Computed values

According to HSE06 hybrid DFT, H_i–Ag_Si in Si (charge +1, spin 1/2, about C1 symmetry, nucleus: Si with 4 Si at 2.36 to 2.37 Å, 3.76 Å from the atom with the most spin) (remark: the isotropic part lacks core polarization) has a smallest-magnitude principal value of the ²⁹Si hyperfine tensor of -13.8 MHz, a ²⁹Si principal hyperfine coupling constant (intermediate in magnitude) of -14.4 MHz and a ²⁹Si principal hyperfine coupling constant of largest magnitude of -28.0 MHz. At the PBEsol ΔSCF on r2SCAN+rVV10 geometries level, an O atom (bonded to C and Nb; one of 5 alike) of intact adsorbed Nb(OEt)5 on α-cristobalite SiO2(101) with 4.9 single silanols per nm² (coverage 0.61 per nm²) (remark: not checked against measurements) shows a core-level O 1s binding-energy shift (relative to O bonded to C and Nb in gaseous Nb(OEt)5) of -0.37 eV. According to HSE06 on r2SCAN+rVV10 geometries, a free-standing (100) slab of monoclinic (P21/c) ZrO2 with 6 cation layers (ε∥ = -1.5% (biaxial), no surface passivation) (remark: not checked against measurements; the k-mesh can miss a band edge) has an EA (bulk band edge, mean of both faces) of 3.10 eV. At the RPBE//rev-vdW-DF2 level, *TaF5 → *TaF4 + *F on Al3Ta(110) (Al-terminated) (remark: this method puts whole depositions too far uphill) shows a ΔrE for separately adsorbed species of -0.25 eV. According to rev-vdW-DF2, adsorbed SiHBr on Si-terminated C54-TiSi2(111) (remark: this method missed its lab check) has a ΔE_form with SiH4, HBr and H2 gases as the energy reference of -1.38 eV. At the r2SCAN meta-GGA level, As_i in FeSi-type RuSi (P213, cubic) (remark: the guest may have taken a host atom's site) shows a Bader charge on As for defect charge state q = +1 of -0.07 e. According to r2SCAN meta-GGA, a single H trapped at an O vacancy in amorphous Ga–Zn–O with an Ga:Zn cation ratio of 1:1 (H bound to a pair of Zn atoms at distances of 1.57 and 1.73 Å, q = -1, no O closer to H than the one at 2.55 Å) (remark: a learned potential made the glass; this method's wavenumbers just missed their lab check) has a highest harmonic vibrational frequency of H of 1801 1/cm and a QB(H) of -0.39 e. At the PBEsol ΔSCF on HSE06 geometries level, an In atom (bonded to 4 O at 2.03 to 2.17 Å; 2.6 Å into the amorphous InGaZnO4 from the interface) in a stack of amorphous HfO2 on an amorphous InGaZnO4 substrate (remark: atoms' shifts narrowly missed their lab check; one small model of the interface) shows an In 3d CLS vs. mean BE inside a-InGaZnO4 of 0.13 eV, an initial-state component of the indium 3d chemical shift from the mean peak position inside the amorphous InGaZnO4 of 0.21 eV and an In 3d binding-energy shift due to final-state effects (reference: average line inside the amorphous InGaZnO4 film) of -0.08 eV. According to PBEsol ΔSCF on r2SCAN+rVV10 geometries, an F atom (bonded to Hf of the surface; F-surface Hf 1.96 Å) of reacted NF3 (split into NO (with O from the slab, with no bond to the surface) and 3 × F (on Hf)) on clean monoclinic HfO2(-111) slab (0.76 nm⁻² coverage) (remark: its lab check passed, but had no case like this; other products may be lower) has a binding energy Eb of the fluorine 1s level with respect to the vacuum level of the surface without adsorbates (calibrated to one measured line) of 689.25 eV. At the r2SCAN-D4//ωB97X-D3(BJ) level, dissociative electron ionisation of isolated TiH3(SH) to TiH2(SH)⁺ + H + 2e⁻ (cation rearranged) (remark: not checked against measurements) shows a thermochemical threshold at 0 K of 9.64 eV. According to RPBE//r2SCAN+rVV10, the reaction SiMe3(NMe2) → SiMe3* + NMe2* (dissociative adsorption) on (110) face of tungsten with 0.5 monolayer of atomic oxygen in a (2×1) superstructure on threefold-coordinated hollow sites (in-plane supercell area 1.13 nm²) (remark: not checked against measurements) has an adsorption energy before reaction, E(adsorbed) − E(separated) of 0.77 eV, an overall reaction energy, from the separated reactants to the product of 0.63 eV and an E_rxn at the most stable site found (product vs. separated reactants) of 0.29 eV. At the B2GP-PLYP-D3(BJ)//ωB97X-D3(BJ) level, the reaction HfF3(g) → HfF2(g) + F(g) (remark: not checked against measurements; the spin-orbit correction may lower a closed shell slightly too much) shows a 0 K bond dissociation energy of 6.69 eV.